Relaxed structures from a DFT study of a Si vacancy near the interface of HfO2/SiO2 on Si(110)

They can include metastable forms and reference structures, such as a clean host or a free molecule. Learned potentials proposed many of the starting structures, and made any amorphous part.

A periodic cell (H4Hf34O130Si121, charge -3, net moment 1 μB), relaxed in r2SCAN:
289
Lattice="10.8885 0 0 0 11.549 0 -0.6497 0.8591 35.8661" pbc="T T T"
Si 2.604 9.563 0.13
Si 6.635 7.853 0.23
Si 7.878 9.914 0.207
Si 7.841 5.806 0.261
Si 6.464 0.249 0.423
Si 2.508 1.975 0.378
Si 6.643 3.807 0.355
Si 8.064 1.922 0.497
Si 1.103 3.858 0.52
Si 2.043 6.045 0.487
Si 1.278 11.503 0.524
Si 10.836 7.504 1.348
Si 9.461 9.558 2.017
Si 9.325 5.801 2.133
Si 3.837 5.941 2.115
Si 5.224 3.977 2.239
Si 5.26 7.856 2.174
Si 3.852 9.751 2.161
Si 5.179 0.109 2.336
Si 3.87 2.048 2.3
Si 9.426 1.887 2.382
Si 10.644 3.856 2.392
Si 10.773 11.505 2.383
Si 1.088 7.748 3.869
Si 8.091 9.632 4.021
Si 6.645 3.962 4.138
Si 2.548 5.908 4.124
Si 8.03 5.88 4.102
Si 6.639 7.775 4.096
Si 2.529 9.615 4.117
Si 6.695 11.576 4.128
Si 2.506 2.015 4.206
Si 7.973 1.991 4.207
Si 1.195 3.968 4.24
Si 1.235 11.573 4.252
Si 9.374 5.889 6.048
Si -0.102 7.78 5.954
Si 5.295 7.771 6.037
Si 3.921 9.675 6.035
Si 9.374 9.673 6.029
Si 5.301 11.591 6.04
Si 3.953 1.998 6.066
Si 9.369 2.02 6.123
Si 5.292 3.943 6.072
Si 3.917 5.859 6.059
Si 10.713 11.62 6.101
Si 10.724 3.957 6.161
Si 1.218 7.792 7.943
Si 2.595 2.015 8.003
Si 8.004 2.018 8.05
Si 6.647 3.945 8.005
Si 2.591 5.865 8.029
Si 8.008 5.877 7.968
Si 6.62 7.78 7.974
Si 2.594 9.705 7.993
Si 7.995 9.695 7.971
Si 1.233 11.63 7.968
Si 6.636 11.634 7.983
Si 1.228 3.942 8.079
Si 9.426 5.894 9.847
Si -0.173 11.632 9.82
Si -0.12 7.817 9.888
Si 5.265 7.789 9.909
Si 9.364 9.716 9.903
Si 5.282 11.652 9.914
Si 3.905 2.04 9.968
Si 9.414 2.025 9.962
Si 5.321 3.936 9.961
Si -0.14 3.971 10.022
Si 3.923 5.84 9.997
Si 3.915 9.726 9.972
Si 6.72 7.787 11.744
Si 1.139 11.648 11.71
Si 2.397 2.083 11.823
Si 6.855 3.935 11.785
Si 8.11 5.904 11.754
Si 1.243 7.781 11.831
Si 6.676 11.684 11.804
Si 8.123 1.974 11.937
Si 8.049 9.739 11.883
Si 2.529 9.752 11.918
Si 2.564 5.861 11.963
Si 1.048 3.986 12.096
Si 5.384 4.016 13.531
Si 5.163 0.343 13.569
Si 3.845 2.259 13.597
Si 5.408 7.931 13.649
Si 4.1 9.832 13.694
Si -0.107 11.646 13.665
Si 4.081 5.928 13.788
Si 9.299 5.928 13.768
Si -0.068 7.727 13.756
Si 9.497 9.629 13.798
Si 9.253 1.835 14.065
Si 10.47 3.933 14.141
O 1.246 11.813 14.655
H 5.903 0.548 14.817
H 8.301 6.143 14.857
O 6.371 8.309 14.931
O 3.294 2.705 15.129
O 5.631 3.883 15.209
O 0.811 7.772 15.187
O 3.506 5.403 15.281
O 8.772 9.287 15.255
O 3.857 9.611 15.328
O 8.286 1.405 15.359
O 0.252 4.188 15.666
Si 4.103 3.963 15.859
Si 7.297 9.178 15.924
O 6.89 10.741 16.147
Si 1.282 11.508 16.229
O 0.438 10.136 16.397
Si 7.684 0.543 16.617
Si 0.91 8.595 16.568
Si 3.46 9.843 16.854
O 2.741 11.297 16.878
O 0.595 1.146 17.02
Si -0.111 4.467 17.21
O 2.414 8.632 17.171
O 7.207 8.41 17.326
O 4.029 3.876 17.449
O 9.419 5.348 17.38
O 6.633 1.43 17.49
O 8.873 11.621 17.618
O -0.049 8.009 17.701
O 1.075 5.226 18.014
O 10.45 3.13 18.054
O 4.544 9.852 18.055
Si 0.533 1.906 18.423
Si 8.661 5.733 18.736
O 7.073 5.864 18.653
Si 6.556 1.797 19.081
O 1.974 2.317 19.058
O 9.004 7.308 19.185
Hf 6.867 7.916 19.182
Si 10.503 7.98 19.265
O 7.357 3.153 19.379
Hf 3.741 3.634 19.408
Hf 9.169 11.123 19.493
O -0.055 0.983 19.648
O 5.043 2.031 19.645
Si 1.29 5.506 19.623
Si 4.229 9.45 19.62
O 4.774 7.871 19.651
O 7.769 9.601 19.812
O 7.311 0.591 19.916
O 2.868 5.544 19.869
O 0.609 6.949 20.003
O 10.419 9.423 19.998
O 9.018 4.981 20.126
O 2.741 9.795 20.092
O 0.604 4.344 20.516
O 5.061 4.807 20.505
O 5.258 10.097 20.678
Hf 7.009 4.527 20.768
O 6.725 6.721 21.027
Hf 1.659 1.5 21.119
O 3.083 2.935 21.219
Hf 4.479 6.641 21.422
Hf 6.926 10.756 21.546
O 9.047 11.301 21.534
O 3.196 12.003 21.766
Hf 10.12 4.687 21.952
O 3.075 7.992 21.998
O 0.729 11.231 22.029
O 6.382 3.088 22.122
O 9.561 7.453 22.117
Hf 2.493 10.019 22.117
Hf 4.578 2.084 22.312
Hf 9.986 9.46 22.258
O 8.094 5.032 22.579
O 7.801 9.211 22.562
O 5.798 11.964 22.613
O 9.484 2.887 22.689
O 3.382 5.644 22.823
Hf 7.738 7.145 22.821
O 1.061 2.178 22.897
O 0.53 5.579 23.037
O 0.945 8.822 22.96
O 5.604 7.458 23.1
Hf 10.183 0.908 23.293
Hf 1.783 7.036 23.477
Hf 7.614 2.946 23.77
O 3.776 10.061 23.754
O 3.66 3.103 23.881
O 9.772 10.518 23.921
O 8.294 1.045 23.999
O 5.935 4.833 24.504
Hf 3.977 4.99 24.617
Hf 4.933 8.575 24.627
Hf 4.898 11.737 24.557
O 6.008 1.971 24.736
O 6.315 10.164 24.656
Hf 1.881 2.426 24.834
O 8.328 6.81 24.785
O 3.333 7.218 24.842
O 0.177 1.221 25.087
O 3.082 0.889 25.342
O 2.009 4.428 25.369
O 0.655 6.913 25.407
Hf 8.261 10.65 25.466
O 7.916 3.606 25.663
Hf 7.133 5.542 26.051
O 5.854 7.2 26.051
O 9.672 9.315 26.075
Hf 9.769 7.436 26.166
O 4.477 9.363 26.595
O 5.244 11.965 26.644
O 8.886 12.123 26.56
Hf 6.371 2.434 26.728
O 3.85 5.556 26.721
Hf 1.685 5.784 26.889
O 1.553 2.198 26.988
Hf -0.122 0.655 27.143
O 4.359 2.71 27.22
O 7.34 9.991 27.156
O 6.208 4.379 27.43
O 8.549 6.262 27.387
O 1.722 10.973 27.447
Hf 3.216 0.95 27.469
Hf 4.419 7.479 27.49
O 2.411 7.675 27.627
O 0.088 4.804 27.689
Hf 5.655 10.348 27.92
O -0.157 7.544 28.044
Hf 1.101 9.164 28.309
O 6.88 1.77 28.489
Hf 4.382 4.337 28.452
O -0.458 1.904 28.574
O 2.43 4.679 28.555
O -0.503 10.548 28.571
Hf 0.993 3.196 28.859
O 5.242 8.67 28.985
O 4.301 11.609 29.042
Hf 9.722 5.885 29.093
O 4.898 6.213 29.065
O 2.621 1.99 29.35
O 8.171 11.511 29.742
O 8.19 4.855 29.847
Si 7.374 1.343 29.961
Si 9.61 10.838 29.977
O 1.703 9.029 30.108
O 0.18 4.622 30.238
O 4.748 3.462 30.305
Hf 4.155 1.322 30.635
O 8.357 2.412 30.644
O 9.631 6.992 30.739
Hf 5.31 7.384 30.689
O 9.29 9.466 30.69
O 6.085 1.079 30.892
O -0.259 11.713 30.875
O 7.151 7.857 31.071
Si 8.153 3.929 31.166
Si 8.712 8.146 31.394
O 3.911 8.493 31.464
O 0.449 2.578 31.623
Si 2.316 8.639 31.576
Si 0.044 4.153 31.811
Si 5.188 4.167 31.75
O 4.83 5.718 31.75
O 6.774 4.017 31.996
O 1.676 7.25 32.09
O 3.424 11.875 32.126
Si -0.095 1.12 32.157
O 9.371 4.268 32.2
O 1.897 9.773 32.621
O 4.376 3.115 32.729
O 1.053 4.894 32.828
O 9.375 1.208 32.916
O 8.789 8.463 32.985
O 1.047 12.142 33.144
Si 2.374 11.215 33.172
Si 1.116 6.453 33.377
O -0.408 6.764 33.719
Si 9.269 7.643 34.291
Si 4.298 2.959 34.376
Si 8.948 1.053 34.473
O 8.102 6.611 34.742
O 1.945 6.823 34.728
O 2.896 11.046 34.684
O 8.028 11.273 34.684
O 2.753 2.925 34.83
O 5.037 1.607 34.878
O 8.2 2.426 34.928
O 5.03 4.307 34.907
H 5.046 8.658 34.931
O -0.584 0.895 35.28
H -0.516 4.598 35.254
O 9.676 8.557 35.557

A periodic cell (H4Hf34O130Si121, charge -2), relaxed in r2SCAN:
289
Lattice="10.8885 0 0 0 11.549 0 -0.6497 0.8591 35.8661" pbc="T T T"
Si 6.713 7.985 0.227
Si 2.519 9.66 0.169
Si 6.739 3.986 0.312
Si 8.052 6.009 0.272
Si 7.911 10.041 0.361
Si 1.284 0.106 0.546
Si 6.496 0.377 0.532
Si 2.544 2.106 0.453
Si 8.091 2.056 0.511
Si 1.016 3.896 0.497
Si 3.703 6.134 1.915
Si 5.223 7.99 2.119
Si 10.794 7.977 2.11
Si 5.216 4.209 2.167
Si 3.814 9.904 2.162
Si 3.904 2.246 2.341
Si 9.342 6.089 2.279
Si 9.326 9.835 2.285
Si 10.736 0.185 2.399
Si 5.151 0.264 2.402
Si 9.412 2.126 2.416
Si 10.634 4.107 2.422
Si 2.507 6.087 4.05
Si 6.561 4.153 4.145
Si 6.553 7.934 4.108
Si 1.07 7.967 4.14
Si 6.6 0.245 4.238
Si 2.497 2.209 4.23
Si 7.913 2.191 4.223
Si 7.95 6.042 4.166
Si 2.524 9.825 4.157
Si 7.935 9.858 4.176
Si 1.21 0.225 4.261
Si 1.173 4.151 4.262
Si 3.844 6.04 6.038
Si 5.219 0.248 6.131
Si 10.667 0.246 6.114
Si 3.877 2.188 6.132
Si 9.319 2.197 6.139
Si 5.217 4.121 6.084
Si 9.312 6.047 6.101
Si 5.229 7.94 6.059
Si 10.705 7.952 6.125
Si 3.873 9.856 6.095
Si 9.305 9.855 6.114
Si 10.684 4.128 6.181
Si 1.169 0.238 7.998
Si 6.582 0.252 8.047
Si 6.586 4.103 8.016
Si 2.533 6.021 8.038
Si 7.948 6.031 8.014
Si 6.562 7.934 7.998
Si 2.537 9.867 8.045
Si 7.929 9.856 8.042
Si 2.518 2.177 8.052
Si 7.954 2.181 8.074
Si 1.165 4.104 8.113
Si 1.171 7.952 8.052
Si 9.366 6.038 9.894
Si 5.209 7.928 9.935
Si 10.653 11.768 9.852
Si 5.228 0.247 9.973
Si 3.848 2.18 10.002
Si 9.358 2.166 9.993
Si 5.267 4.071 9.975
Si 10.684 4.115 10.05
Si 3.871 5.976 10.008
Si -0.178 7.956 9.965
Si 3.865 9.869 10.016
Si 9.306 9.854 9.961
Si 1.083 11.768 11.74
Si 2.333 2.206 11.845
Si 6.808 4.057 11.794
Si 8.051 6.031 11.798
Si 6.66 7.912 11.775
Si 1.206 7.905 11.875
Si 7.993 9.858 11.935
Si 6.629 11.808 11.858
Si 8.074 2.095 11.975
Si 2.512 5.979 11.98
Si 2.486 9.88 11.967
Si 0.992 4.107 12.111
Si 5.333 4.125 13.527
Si 5.118 0.465 13.619
Si 3.791 2.367 13.602
Si 5.345 8.03 13.677
Si 4.058 9.949 13.745
Si -0.157 11.731 13.7
Si 4.026 6.032 13.803
Si 9.255 6.026 13.805
Si -0.097 7.813 13.782
Si 9.455 9.71 13.832
Si 9.199 1.922 14.105
Si 10.421 4.017 14.143
O 1.209 11.854 14.689
H 5.816 0.724 14.885
H 8.275 6.245 14.909
O 6.313 8.349 14.98
O 3.251 2.802 15.148
O 5.603 3.977 15.207
O 0.815 7.837 15.198
O 3.473 5.502 15.313
O 8.729 9.357 15.293
O 8.229 1.49 15.415
O 3.827 9.737 15.388
O 0.239 4.241 15.665
Si 4.078 4.055 15.846
Si 7.249 9.24 15.934
O 6.819 10.798 16.143
Si 1.226 11.55 16.259
O 0.395 10.173 16.448
Si 7.601 0.595 16.629
Si 0.902 8.64 16.582
Si 3.423 9.93 16.912
O 0.487 1.178 17.025
O 2.667 11.368 16.968
Si -0.131 4.514 17.197
O 2.395 8.698 17.217
O 4.035 3.939 17.446
O 9.404 5.402 17.37
O 7.179 8.499 17.364
O 6.527 1.427 17.547
O -0.063 8.012 17.693
O 8.774 11.661 17.656
O 1.063 5.265 18.007
O 10.417 3.193 18.067
O 4.514 9.933 18.116
Si 0.476 1.948 18.417
Si 8.646 5.765 18.725
O 7.054 5.888 18.666
O 1.94 2.326 19.026
Si 6.522 1.808 19.127
O 8.982 7.339 19.19
Hf 6.857 7.947 19.188
Si 10.486 8.006 19.247
O 7.322 3.17 19.364
Hf 3.661 3.721 19.356
Hf 9.132 11.143 19.501
Si 1.258 5.55 19.611
O -0.104 1.025 19.659
O 4.779 7.907 19.679
Si 4.231 9.485 19.668
O 5.015 2.064 19.77
O 2.843 5.58 19.855
O 7.727 9.628 19.898
O 7.271 0.62 19.993
O 0.594 6.99 20.006
O 10.392 9.448 19.98
O 9.005 4.997 20.108
O 2.74 9.806 20.153
O 0.586 4.376 20.494
O 5.033 4.79 20.516
Hf 7.007 4.559 20.743
O 5.245 10.122 20.757
O 6.712 6.73 21.042
Hf 1.63 1.468 21.085
O 3.01 2.96 21.156
Hf 4.511 6.646 21.444
O 9.053 11.291 21.545
Hf 6.931 10.763 21.62
O 3.195 12.033 21.813
Hf 10.109 4.677 21.939
Hf 4.602 2.114 22.007
O 3.107 7.966 22.032
O 0.745 11.2 21.999
O 6.403 3.065 22.074
O 9.563 7.433 22.108
Hf 10.015 9.428 22.235
Hf 2.509 9.997 22.165
O 8.083 5.025 22.549
O 7.827 9.211 22.621
O 5.675 12.007 22.633
O 9.47 2.884 22.693
O 1.037 2.163 22.84
O 3.426 5.575 22.818
Hf 7.75 7.124 22.84
O 0.545 5.543 23.013
O 0.964 8.777 22.956
O 5.626 7.411 23.143
Hf 10.163 0.882 23.239
Hf 1.806 6.975 23.472
O 3.774 2.901 23.744
Hf 7.601 2.914 23.757
O 3.799 10.003 23.793
O 8.253 0.977 23.886
O 9.832 10.492 23.895
O 5.999 4.681 24.473
Hf 4.034 4.851 24.573
O 6.307 10.113 24.623
Hf 4.998 11.669 24.588
Hf 4.902 8.485 24.683
O 6.067 1.875 24.79
Hf 1.938 2.295 24.764
O 8.367 6.705 24.772
O 3.357 7.111 24.848
O 0.21 1.139 25.019
O 3.159 0.757 25.259
O 2.119 4.277 25.311
O 0.732 6.807 25.371
Hf 8.304 10.506 25.389
O 7.986 3.509 25.655
Hf 7.181 5.432 26.043
O 5.896 7.074 26.036
O 9.741 9.179 25.979
Hf 9.839 7.306 26.141
O 8.901 11.984 26.477
O 5.314 11.793 26.641
Hf 6.453 2.327 26.742
O 3.932 5.432 26.693
O 4.573 9.231 26.675
O 1.632 2.021 26.876
Hf 1.787 5.7 26.855
O 7.403 9.78 27.034
Hf -0.081 12.017 27.049
O 4.422 2.565 27.187
Hf 3.297 0.774 27.425
O 6.265 4.255 27.424
O 8.607 6.124 27.36
O 1.753 10.819 27.401
Hf 4.542 7.339 27.547
O 0.178 4.653 27.555
O 2.523 7.552 27.662
O -0.045 7.365 27.982
Hf 5.829 10.209 27.986
Hf 1.16 9.022 28.305
O 6.808 1.598 28.509
O -0.402 1.717 28.46
Hf 4.431 4.174 28.453
O 2.489 4.552 28.506
O 10.359 10.356 28.47
Hf 1.065 3.017 28.671
Hf 9.789 5.635 29.021
O 5.536 8.478 28.992
O 4.321 11.418 29.016
O 4.999 6.036 29.082
O 2.673 1.825 29.241
O 7.968 11.198 29.567
O 8.273 4.584 29.771
Si 9.453 10.559 29.816
Si 7.306 1.095 29.95
O 0.181 4.263 30.094
O 1.767 8.973 30.108
O 4.74 3.274 30.313
O 9.149 9.149 30.451
Hf 4.117 1.131 30.61
O 8.371 2.112 30.573
O 9.763 6.742 30.635
Hf 5.497 7.171 30.723
O 10.322 11.465 30.801
O 6.046 0.857 30.918
Si 8.22 3.646 31.088
O 4.027 8.276 31.322
O 7.317 7.519 31.369
Si 8.9 7.875 31.4
O 0.469 2.174 31.55
Si 2.436 8.408 31.504
Si 0.122 3.753 31.66
Si 5.248 3.978 31.746
O 4.938 5.54 31.74
O 1.781 6.957 31.806
O 6.843 3.781 31.91
O 3.26 11.723 32.049
Si -0.245 0.801 32.099
O 9.467 3.937 32.096
O 1.324 4.459 32.474
O 2.13 9.41 32.708
O 4.426 3.031 32.791
O 9.286 1.085 32.919
O 9.401 8.275 32.902
Si 1.301 6.001 33.023
O 0.825 11.6 33.007
Si 2.305 10.966 33.14
O -0.281 6.116 33.34
Si 9.863 7.312 34.145
Si 4.346 3.036 34.445
O 2.161 6.347 34.356
Si 9.008 1.138 34.522
O 2.801 11.056 34.66
O 8.181 2.48 34.93
O 2.803 3.077 34.912
O 5.138 4.398 34.867
O 8.518 6.853 34.899
H 5.193 8.831 34.875
O 8.218 11.322 34.92
O 5.039 1.679 34.99
O -0.427 1.229 35.168
O 0.147 7.794 35.175
H 10.246 4.432 35.307
Si 1.38 6.798 35.791

A periodic cell (H4Hf34O130Si121, charge -2), relaxed in r2SCAN:
289
Lattice="10.8885 0 0 0 11.549 0 -0.6497 0.8591 35.8661" pbc="T T T"
Si 1.216 3.886 0.127
Si 2.47 9.875 0.097
Si 6.767 4.025 0.298
Si 8.015 6.118 0.259
Si 6.647 8.031 0.312
Si 7.923 10.049 0.374
Si 1.236 0.248 0.541
Si 6.548 0.396 0.544
Si 2.639 2.108 0.465
Si 8.116 2.112 0.513
O 0.733 7.53 1.118
Si 3.791 5.993 2.015
Si 3.818 9.783 2.134
Si -0.024 4.2 2.201
Si 5.226 7.878 2.209
Si 9.553 2.221 2.332
Si 5.337 4.191 2.252
Si 9.257 5.947 2.293
Si 9.358 9.867 2.273
Si 5.146 0.196 2.356
Si 10.768 0.215 2.416
Si 3.988 2.231 2.356
Si 10.631 7.841 2.368
Si 2.671 6.031 4.123
Si 6.613 7.927 4.134
Si 2.545 9.815 4.146
Si 6.669 0.218 4.174
Si 2.551 2.206 4.219
Si 8.044 2.169 4.184
Si 6.643 4.062 4.2
Si 1.242 4.164 4.198
Si 7.961 5.987 4.23
Si 1.192 7.888 4.235
Si 8.008 9.824 4.207
Si 1.26 0.228 4.267
Si 5.299 0.233 6.096
Si 10.743 0.222 6.137
Si 3.931 2.161 6.13
Si 9.385 2.155 6.137
Si 5.284 4.08 6.125
Si 10.741 4.096 6.129
Si 3.916 6.002 6.124
Si 9.36 6.009 6.125
Si 5.288 7.914 6.083
Si 3.942 9.841 6.072
Si 9.377 9.843 6.14
Si 10.743 7.917 6.162
Si 1.239 0.216 8.015
Si 6.635 0.232 8.037
Si 6.642 4.071 8.048
Si 7.993 6.006 8.035
Si 6.615 7.918 8.017
Si 2.602 9.849 8.033
Si 2.58 2.156 8.055
Si 8.013 2.156 8.072
Si 1.215 4.077 8.083
Si 2.599 5.983 8.087
Si 1.244 7.924 8.064
Si 7.984 9.838 8.056
Si 9.42 6.018 9.902
Si -0.179 11.749 9.859
Si 9.411 2.143 9.993
Si 3.897 2.163 10.011
Si -0.153 4.091 10.031
Si 5.316 4.052 10.002
Si -0.126 7.939 9.97
Si 5.257 7.906 9.951
Si 3.92 9.85 10.016
Si 9.36 9.839 9.972
Si 5.277 11.779 9.963
Si 3.919 5.954 10.056
Si 1.129 11.754 11.75
Si 6.857 4.04 11.814
Si 8.099 6.014 11.802
Si 6.708 7.895 11.785
Si 6.674 11.792 11.849
Si 2.378 2.19 11.852
Si 1.253 7.89 11.882
Si 8.037 9.844 11.939
Si 8.121 2.077 11.974
Si 2.553 5.96 12.014
Si 2.533 9.866 11.964
Si 1.032 4.089 12.108
Si 5.379 4.113 13.546
Si 5.161 0.451 13.609
Si 3.835 2.356 13.609
Si 5.383 8.014 13.68
Si 4.101 9.937 13.743
Si -0.123 11.722 13.703
Si 4.064 6.017 13.826
Si 9.293 6.013 13.808
Si -0.067 7.805 13.784
Si 9.49 9.704 13.84
Si 9.23 1.91 14.109
Si 10.451 4.002 14.144
O 1.241 11.846 14.694
H 5.874 0.718 14.863
H 8.311 6.233 14.91
O 6.348 8.339 14.982
O 3.293 2.787 15.154
O 5.644 3.958 15.227
O 0.842 7.828 15.202
O 3.519 5.489 15.338
O 8.757 9.357 15.298
O 8.248 1.485 15.414
O 3.855 9.734 15.385
O 0.257 4.231 15.671
Si 4.117 4.036 15.861
Si 7.275 9.237 15.936
O 6.837 10.792 16.143
Si 1.248 11.542 16.264
O 0.416 10.165 16.449
Si 7.61 0.596 16.627
Si 0.922 8.632 16.585
Si 3.444 9.923 16.908
O 0.502 1.168 17.026
O 2.688 11.36 16.971
Si -0.127 4.504 17.2
O 2.418 8.69 17.214
O 9.408 5.394 17.37
O 7.197 8.495 17.364
O 6.526 1.425 17.539
O 4.059 3.917 17.46
O -0.046 8.006 17.696
O 8.78 11.669 17.659
O 1.064 5.251 18.018
O 10.411 3.18 18.063
O 4.53 9.925 18.118
Si 0.471 1.938 18.418
Si 8.641 5.759 18.721
O 7.049 5.884 18.656
O 1.931 2.322 19.033
Si 6.506 1.804 19.121
O 8.978 7.334 19.181
Hf 6.847 7.941 19.181
Si 10.481 8.001 19.246
O 7.306 3.166 19.363
Hf 3.649 3.711 19.362
Hf 9.118 11.14 19.503
Si 1.248 5.543 19.622
O -0.112 1.02 19.66
O 4.766 7.9 19.676
Si 4.219 9.477 19.665
O 5 2.057 19.771
O 2.834 5.577 19.867
O 7.712 9.625 19.892
O 7.252 0.613 19.986
O 0.581 6.982 20.013
O 10.379 9.445 19.976
O 8.993 4.992 20.107
O 2.725 9.802 20.14
O 0.575 4.365 20.5
O 5.018 4.781 20.52
Hf 6.993 4.554 20.74
O 5.222 10.114 20.762
O 6.695 6.721 21.029
Hf 1.609 1.474 21.094
O 2.996 2.96 21.167
Hf 4.483 6.637 21.436
O 9.031 11.296 21.545
Hf 6.906 10.762 21.612
O 3.174 12.032 21.807
Hf 10.091 4.667 21.939
Hf 4.583 2.11 22.018
O 3.079 7.962 22.022
O 0.723 11.2 22
O 6.386 3.06 22.072
O 9.542 7.437 22.099
Hf 9.99 9.428 22.228
Hf 2.489 9.997 22.153
O 8.067 5.022 22.551
O 7.796 9.208 22.601
O 5.653 12 22.635
O 9.448 2.873 22.691
O 3.393 5.573 22.819
Hf 7.725 7.13 22.822
O 1.014 2.157 22.857
O 0.517 5.545 23.012
O 0.941 8.782 22.951
O 5.599 7.414 23.123
Hf 10.142 0.873 23.247
Hf 1.777 6.982 23.467
O 3.736 2.889 23.757
Hf 7.581 2.911 23.754
O 3.778 10.011 23.777
O 8.239 0.98 23.914
O 9.789 10.481 23.889
O 5.951 4.697 24.459
Hf 3.987 4.841 24.571
O 6.286 10.117 24.621
Hf 4.976 11.667 24.596
Hf 4.876 8.488 24.661
O 6.03 1.884 24.768
Hf 1.905 2.276 24.784
O 8.329 6.746 24.759
O 3.323 7.131 24.839
O 0.195 1.098 25.027
O 3.131 0.737 25.283
O 2.063 4.263 25.315
O 0.686 6.804 25.367
Hf 8.282 10.518 25.404
O 7.939 3.528 25.648
Hf 7.141 5.459 26.02
O 5.846 7.082 26.026
O 9.737 9.216 25.994
Hf 9.802 7.34 26.127
O 8.887 11.976 26.507
O 5.318 11.815 26.65
Hf 6.389 2.367 26.722
O 3.857 5.443 26.681
O 4.533 9.248 26.651
O 1.58 2.002 26.9
Hf 1.715 5.682 26.852
O 7.371 9.748 27.03
Hf -0.09 11.988 27.073
O 4.357 2.58 27.157
O 8.566 6.156 27.333
Hf 3.254 0.764 27.439
O 6.188 4.304 27.384
Hf 4.471 7.351 27.523
O 1.75 10.791 27.497
O 0.114 4.64 27.562
O 2.461 7.557 27.666
O -0.09 7.368 27.979
Hf 5.792 10.199 27.968
Hf 4.368 4.186 28.428
Hf 1.119 8.968 28.421
O -0.435 1.683 28.491
O 6.742 1.759 28.528
O 2.424 4.54 28.5
O 10.35 10.356 28.495
Hf 0.997 3.012 28.715
Hf 9.73 5.672 29.007
O 5.409 8.5 28.998
O 4.32 11.437 29.014
O 4.898 6.052 29.069
O 2.627 1.819 29.246
O 7.923 11.302 29.46
O 8.195 4.622 29.712
Si 9.347 10.562 29.769
Si 7.266 1.172 29.923
O 0.127 4.336 30.098
O 8.865 9.123 30.21
O 4.651 3.296 30.299
O 1.593 8.65 30.257
Hf 4.108 1.163 30.589
O 8.334 2.168 30.572
O 9.692 6.796 30.617
Hf 5.355 7.183 30.721
O 6.033 0.896 30.913
O 10.198 11.373 30.863
Si 8.12 3.711 31.043
O 7.192 7.449 31.304
Si 8.743 7.924 31.288
O 0.312 2.232 31.444
O 3.924 8.292 31.42
Si -0.029 3.817 31.653
Si 5.152 4.009 31.726
O 4.789 5.553 31.734
Si 2.342 8.326 31.706
O 6.747 3.848 31.854
O 3.248 11.767 32.029
Si -0.336 0.844 32.055
O 9.326 4.033 32.078
O 1.899 6.945 32.421
O 1.006 4.537 32.621
O 9.163 8.563 32.715
O 1.983 9.528 32.696
O 4.41 3.022 32.787
O 9.226 1.13 32.915
O 0.805 11.774 32.98
Si 2.248 11.068 33.094
Si 1.007 5.991 33.394
O -0.504 6.517 33.442
Si 9.753 7.892 34.108
Si 4.405 3 34.44
Si 8.966 1.178 34.515
O 2.764 11.141 34.619
O 8.119 2.508 34.901
O 2.873 2.93 34.915
O 5.134 4.387 34.889
O 1.457 5.699 34.927
O 8.226 11.339 34.932
O 5.163 1.665 34.955
O 8.492 7.281 34.962
H 5.136 8.89 34.955
O -0.475 1.338 35.172
H -0.594 4.283 35.169
Si 0.755 8.666 35.483
